Simulation summary

tetragonal InZnScLu in I4/mmm was studied in rev-vdW-DF2 (remark: doubtful: it includes the strain energy of another functional's geometry), where its energy of mixing from Sc2ZnIn and Lu2ZnIn in the P4/mmm structure equals 3.850 meV/atom.